Computed values

When the (001) facet of CuIn3Na4S12Sc2Zr [C2/m, no. 12] (slab: large) is calculated with the study of adsorption in HSE06 (starting from r2SCAN+rVV10's structures), the E_ads of CO (HSE06) is -0.81 eV.
We ran the study of adsorption in HSE06 (starting from r2SCAN's structures) on the (010) facet of As4BeSi2Zn [Pc, no. 7] and found that its E_ads of CO (HSE06) is -0.33 eV.
When the (100) facet of BeCuGaSe3 [P2_1, no. 4] (slab: large) is calculated with the study of adsorption in HSE06 (starting from r2SCAN+rVV10's structures), the E_ads of CO (HSE06) is -0.54 eV.
We ran the study of adsorption in HSE06 (starting from r2SCAN's structures) on the (110) facet of BeTe2Zn [I-42d, no. 122] and found that its E_ads of CO (HSE06) is -0.67 eV.
We ran the study of adsorption in HSE06 (starting from r2SCAN+rVV10's structures) on the (001) facet of CoSbSe [Pbca, no. 61] (slab: large) and found that its E_ads of CO (HSE06) is -1.53 eV.
When the (111) facet of Ni(C4H6N8)(N3)2 [P-1, no. 2] is calculated with the study of adsorption in HSE06 (starting from r2SCAN's structures), the E_ads of CO (HSE06) is 0.00 eV.
We ran the study of adsorption in HSE06 (starting from r2SCAN+rVV10's structures) on the (100) facet of AlPtTe [P2_1/c, no. 14] (slab: large) and found that its E_ads of CO (HSE06) is -0.98 eV.
We ran the study of adsorption in HSE06 (starting from r2SCAN+rVV10's structures) on the (120) facet of Cu2KLaS6Sb2 [Pmn2_1, no. 31] and found that its E_ads of CO (HSE06) is -0.78 eV.
When the (101) facet of HfMg2N4Ti [C2, no. 5] is calculated with the study of adsorption in HSE06 (starting from r2SCAN+rVV10's structures), the E_ads of CO (HSE06) is -0.78 eV.
We ran the study of adsorption in HSE06 (starting from r2SCAN's structures) on the (010) facet of AgCuS3Si [Cc, no. 9] (slab: large) and found that its E_ads of CO (HSE06) is -0.23 eV.
When the (0001) facet of C2Nb3Sn2 [R-3m, no. 166] is calculated with the study of adsorption in HSE06 (starting from r2SCAN's structures), the E_ads of CO (HSE06) is -0.02 eV.
When the (110) facet of SbScSe3 [Fdd2, no. 43] (slab: large) is calculated with the study of adsorption in HSE06 (starting from r2SCAN+rVV10's structures), the E_ads of CO (HSE06) is -0.44 eV.